Computed values

EAM (force field) run on (010) Al3NiPtTi surface (space group Amm2), film 3.9 angstroms in thickness finished: surface energy γ = 1.47 J m⁻²
rev-vdW-DF2 run on (001) delta′-dititanium nitride surface, film 6.6 angstroms in thickness finished: DOS within ~0.2 eV of EF = 0.668 states/eV per atom